Calculations on H2 on the Si(100)-(2×1):H surface, one H on every dimer atom (adsorbed as the whole molecule, 0.85 per square nanometre) with r2SCAN+rVV10 yield a deformation energy of the surface of 0.00 eV, a deformation energy of the adsorbate of 0.00 eV, an interaction energy of the deformed adsorbate and surface of -0.04 eV, a nonlocal dispersion term of the adsorption energy of -0.04 eV, a zero-point energy change on adsorption of 0.04 eV and a highest harmonic wavenumber of the adsorbate of 4394 cm-1.

Calculations on the gas-phase reaction SnI4 + NH3 → SnI3(NH2) + HI with CCSD(T)//PBE0-D3(BJ) (remark: not checked against measurements) yield a reaction enthalpy at 298 K of 98.3 kJ/mol.

With r2SCAN with half a core hole, we obtain for an O atom (neighbours Ga at 1.88 Å (which has 4 O), Ga at 1.91 Å (4 O), In at 2.19 Å (5 O), In at 2.55 Å (6 O); 2.25 Å from the defect) at an O vacancy (charge +2; the missing O was bonded to 4 In and 1 Ga; nearest metals Ga at 2.2 Å, In at 2.2 Å, In at 2.4 Å, In at 2.5 Å and In at 2.6 Å) in amorphous indium-gallium oxide (3:1 In:Ga) (remark: such values missed their lab check; a learned potential made the glass; includes a lasting rearrangement of the glass) a shift of the onset of the O K-edge absorption (relative to the same atom without the defect) of 0.20 eV and a shift of the centroid of the O K-edge absorption (relative to the same atom without the defect) of -0.23 eV.

Calculations on the gas-phase dissociative ionization e⁻ + HfCp2Cl2 → HfCp2Cl + Cl⁺ + 2 e⁻ with PBE0-D3(BJ)//ωB97X-D3(BJ) (remark: not checked against measurements) yield a thermochemical threshold energy at 0 K of 17.55 eV.

With HSE06 ΔSCF on r2SCAN+rVV10 geometries, we obtain for a Zr atom (in Cl3Zr; bonded to 3 Cl, and to O of the surface) of reacted ZrCl4 (split into Cl3Zr (on O) and Cl (on Si)) on amorphous SiO2 with a surface Si-CH3 density of 4.1 nm⁻² (surface coverage 0.69 nm⁻²) (remark: its lab check passed, but had no case like this; one small patch, and a learned potential made the glass; its calibration, in a metal, may not carry over; other products may be lower; less sure for a transition metal in a compound) a core-level Zr 3d5/2 binding energy (from the vacuum level of the adsorbate-free surface, calibrated to one measured line) of 187.89 eV.

Calculations on aluminum (110) surface, bare before adsorption, with 2.2 × 10¹⁴ N atoms/cm² adsorbed (cell area 0.90 nm²) with r2SCAN+rVV10 (remark: a rebuilt layer, which a real surface needn't reach; from a provisional projection) yield a mean ICOHP of the intact back bonds to Al before the modification (surface Al bonded to 1 N of the added atoms) of -1.82 eV and a mean ICOHP of the intact back bonds to Al after the modification (surface Al bonded to 1 N of the added atoms) of -1.57 eV.

Calculations on HfO2 in the polar orthorhombic Pca2_1 structure with Si replacing 6.25% of the cations, the dopants filling adjacent (001) cation planes of the polar phase in turn (Hf30Si2O64 supercell, zero stress) with LDA (remark: not checked against measurements) yield a lattice constant a of 5.202 Å, a lattice constant b of 4.963 Å and a lattice constant c of 4.985 Å.

Calculations on H3O⁺-assisted cleavage of the Zr–O bond by HF in water for the ZrF3-OZr(OH)3 cluster model of ZrO2 (microsolvated by 3 additional H2O, c(preassociated etchant) = 1 mol/L, entering ligand first adds to the metal center) with r2SCAN-D4/SMD//B3LYP-D4 (remark: this method missed its lab check; the change with temperature is unreliable; the metal has fewer neighbors than in many solids, so may react far more easily than its film; the metal may hold too few waters; ωB97M-V's barriers on metals are below measured ones; forms with a further bridge, which can be much lower, were left out) yield a log10 of the Eyring rate per bond in s⁻¹ (80 °C, 1 mol/L of preassociated etchant) of 4.8.

Calculations on the isolated neutral Xe–Hg diatomic system (lowest-energy electronic solution found, interaction potential in units of the bare nucleus–nucleus Coulomb energy) with scalar-relativistic r2SCAN (remark: not checked against measurements) yield a screening function (0.9 Å apart) of 0.00846, a screening function (1 Å apart) of 0.00598, a screening function (1.1 Å apart) of 0.00423, a screening function (1.2 Å apart) of 0.00301, a screening function (1.3 Å apart) of 0.00217 and a screening function (1.4 Å apart) of 0.00158.

Calculations on the reaction O-H* + hexyne → O-(hexyne·H)* (hexyne = 3-hexyne) on amorphous Al2O3 with 7.2 OH/nm² (supercell area of 1.11 nm²) with r2SCAN+rVV10 (remark: this method missed its lab check on barriers; a lower path may exist; one patch of a glass that a learned potential made; the slab has a lower form) yield a transition-state energy (relative to the separated reactants) of 0.93 eV.

Calculations on one Ga atom on free-standing monolayer 1H-MoS2 with Nb in place of one Mo (at the transition state for passing through) with r2SCAN+rVV10 yield a distance from the sheet's mid-plane of 0.80 Å, a Bader charge of Ga of 0.79 e, a Hirshfeld moment of Ga of 0.06 μB, a net spin moment of 0 μB, a shortest Ga-S distance of 2.12 Å and a shortest Ga-Mo distance of 2.37 Å.

Calculations on an extra Ca atom in hydrogenated amorphous carbon (a-C:H) with 36% H (mean over cells' lowest sites) with r2SCAN+rVV10 on r2SCAN geometries (remark: not checked against measurements; the glass is a bond-switching model; charge or spin leaves the guest in some cells; an electronic state is unsure) yield a transition level above valence band (+1/0) of 1.46 eV.

Calculations on an isolated pair of neutral He and Xe atoms (lowest electronic state found, relative to the separate atoms) with scalar-relativistic CCSD(T) (remark: the same calculation in r2SCAN missed its lab check on noble gases' repulsion below 80 eV; less sure, as one determinant describes the pair poorly) yield an interaction energy (0.1 Å apart) of 7221.4 eV and an interaction energy (0.125 Å apart) of 5004.1 eV.

Calculations on intermediate IM2 in the Ge-Sn bond-breaking reaction of OH⁻(aq) with the GeSn model cluster GeF3-SnH3 (3 further explicit waters, etchant at 1 mol/L, associative path; at this point: with the bond broken and a new group on the center) with B3LYP-D4/C-PCM yield a Ge-Sn distance (bond to the leaving group) of 4.769 Å.

Calculations on the isolated neutral Si–V diatomic system (putative electronic ground state) with scalar-relativistic r2SCAN yield a highest occupied orbital energy (0.15 Å apart) of -6.60 eV, a highest occupied orbital energy (0.2 Å apart) of -5.72 eV, a highest occupied orbital energy (0.25 Å apart) of -5.48 eV, a highest occupied orbital energy (0.3 Å apart) of -3.85 eV, a highest occupied orbital energy (0.35 Å apart) of -3.69 eV and a highest occupied orbital energy (0.4 Å apart) of -3.36 eV.

Calculations on an anatase cell of 16 TiO2 units in which zinc replaces 1 of the titanium atoms and 1 oxygen atom is missing (lowest-energy configuration found, zero stress, space group Pm, axes of the ideal anatase cell with a ≤ b) with PBEsol on r2SCAN+rVV10 geometries (remark: not checked against measurements) yield a mean Born effective charge of O along a of -3.21 e, a mean Born effective charge of O along b of -2.97 e and a mean Born effective charge of O along c of -2.80 e.

Calculations on N on O's site in amorphous Ga-Zn oxide (Ga:Zn = 1:5) (at an O site originally bonded to Ga at 1.81 Å, Zn at 1.86 Å, Zn at 1.92 Å) with HSE06 (remark: a learned potential made the glass; not checked against measurements, and a related check on crystals missed; the RPA puts such levels lower in energy; one site in one model; includes a lasting rearrangement of the glass) yield a transition level below conduction band (+1/-1) of 0.50 eV.

Calculations on a H interstitial (H_{i}) in zinc-blende GeSi (an ordered alloy, charge 0, spin 1/2, about C3v symmetry, nucleus: Ge with 4 Si at 2.38 to 2.41 Å and 1 H at 2.69 Å, 3.86 Å from the atom with the most spin, mean of 3 alike) with DD-PBE0 on HSE06 geometries (remark: this charge is never the stable one; probably depends on the cell's size; sensitive to the k-mesh) yield a net spin on the atom (in its Voronoi cell) of 0.017 electrons.

Calculations on the reaction CH3C(O)2CHC(CH)O* + O* → CH3C(O)2CC(CH)O* + OH* on the Ru(10-15) surface with rev-vdW-DF2 (remark: not checked against measurements) yield a reaction energy (each species adsorbed separately) of 0.10 eV.

With r2SCAN+rVV10, we obtain for Al0.75Sc0.25N (wurtzite), Ga content 33.3% of cation sites (σ = 0, single SQS configuration, Al20Ga16Sc12N48) (remark: this method missed its lab check) an electromechanical coupling kt² of 10.7 %.

With ωB97M-V/SMD//B3LYP-D4, we obtain for intermediate 2 of the aqueous Si(NH2)3-NHSi(CH3)3 + HF reaction (Si-N bond breaking, cluster model of SiCN) (3 further explicit waters, etchant at 1 mol/L, associative path; at this point: adduct) a Si-N Wiberg bond order (bond to the leaving group) of 0.55, an intrinsic atomic orbital charge on the central Si of 1.78 e, an intrinsic atomic orbital charge on the leaving N of -0.97 e and a Si-F Wiberg bond order (new bond) of 0.50.

Calculations on the gas-phase reaction Si(CH3)2(N(CH3)2)2 + Si(OH)(OSiH3)3 → Si(OH)(CH3)2(N(CH3)2) + Si(OSiH3)3(N(CH3)2) (second reactant: a molecular model of a lone silanol; surface modeled: silica) with transition-state theory with Eckart tunneling on ωB97M-V//ωB97X-D3(BJ) (remark: not checked against measurements) yield a log10 of the reaction probability per collision (100 °C, high-pressure limit) of -20.4, a log10 of the reaction probability per collision (200 °C, high-pressure limit) of -18.2, a log10 of the reaction probability per collision (300 °C, high-pressure limit) of -16.7 and a log10 of the reaction probability per collision (400 °C, high-pressure limit) of -15.6.

Calculations on Pca2₁ Hf0.5Zr0.5O2 with 6.25% Ti on the cation sites ((001) film, -1% biaxial strain, Hf15Zr15Ti2O64 SQS cell, homogeneous polarization switching with polar and spacer layers interchanged) with r2SCAN (remark: the same calculation in r2SCAN+rVV10 missed its lab check; real films switch at far lower fields) yield an intrinsic coercive field from the path's steepest slope (forward) of 14.0 MV/cm and an intrinsic coercive field from the path's steepest slope (backward) of 14.0 MV/cm.

Calculations on the electron-impact fragmentation of AlH3(C2H4) gas into the anion AlH3⁻ and the cation C2H4⁺ with B2GP-PLYP-D3(BJ)//ωB97X-D3(BJ) (remark: not checked against measurements) yield a thermochemical threshold energy at 0 K of 10.41 eV.

Calculations on the gas-phase reaction Cu(hfac)(cod) → Cu(cod) + hfac (cod: 1,5-cyclooctadiene, hfac: hexafluoroacetylacetonate) with optB88-vdW//PBE0-D3(BJ) (remark: not checked against measurements) yield a reaction enthalpy at 298 K of 491.2 kJ/mol.

Calculations on the transition state of the gas-phase reaction Si(CH3)3(N(CH3)2) + cyclo[NHSiH2NHSiH2] → Si(CH3)3(NHSiH2NHSiH2N(CH3)2) (singlet path; second reactant: a molecular model of a silazane ring of two Si; surface modeled: silicon nitride) with ωB97X-D3(BJ) yield a Si-N distance (longer forming bond) of 1.98 Å and a Si-N Mayer bond order (longer forming bond) of 0.70.

Calculations on CrB-type ScSi (r2SCAN-relaxed structure, c < a < b) with r2SCAN yield a product ρλ of resistivity and mean free path (constant mean free path, along a) of 41.6 ×10⁻¹⁶ Ω m², a product ρλ of resistivity and mean free path (constant mean free path, along b) of 29.8 ×10⁻¹⁶ Ω m², a product ρλ of resistivity and mean free path (constant mean free path, along c) of 6.99 ×10⁻¹⁶ Ω m² and a product ρλ of resistivity and mean free path (constant mean free path, from the conductivity's mean over directions) of 15.0 ×10⁻¹⁶ Ω m².

With r2SCAN+rVV10//rev-vdW-DF2, we obtain for removal of the CH3C(CH2)(CH3)N ligand from adsorbed Mo(CH3C(CH2)(CH3)N) on Mo(111) to form Mo* + CH3C(CH2)(CH3)N* (remark: this method puts whole depositions too far uphill) a reaction energy (each species adsorbed separately) of 0.24 eV.

Calculations on a Rh interstitial (Rh_{i}) in monoclinic HfO2 (P2_1/c, no. 14) (N↑ − N↓ equivalent to 1 μB at q = 0 and 0 μB at q = -1) with r2SCAN (remark: one charge is never the lowest (negative U)) yield a mass-weighted displacement ΔQ between the charge states (0/-1) of 8.62 amu^½ Å and a largest displacement of an atom between the charge states (0/-1) of 0.74 Å.

Calculations on an interstitial F solute at the (011) twin grain boundary in C54-type TiSi2 (0.88 solute atoms per square nanometre, a-axis shortest, c-axis longest) with r2SCAN + Landauer transport (remark: this method missed its lab check on pure metals' clean boundaries; may not be converged) yield a specific resistance added to the clean boundary's of 0.272 fΩ m², a specific resistance of 1.10 fΩ m², a mean electron reflection probability of 40.1 % and a Landauer conductance per area of 0.3663 ×10¹⁵ S/m².

Calculations on an O atom (bonded to 2 In and 1 Zn at 1.83 to 2.20 Å) in underdense amorphous InGaZnO4 of density 4.75 g/cm³ (non-defective cell, melt-quench realization 8) with r2SCAN with semicore states (remark: such values missed their lab check; a learned potential made the glass) yield a quadrupole coupling C_Q of ¹⁷O of 4.10 MHz.

With ωB97M-V//ωB97X-D3(BJ), we obtain for the gas-phase protolysis MoH2Cp2 + N2H4 → MoH2(NH2NH)Cp + CpH (remark: this method missed its lab check on activation energies) an activation enthalpy at 298 K (from separated reactants, singlet path) of 159.9 kJ/mol.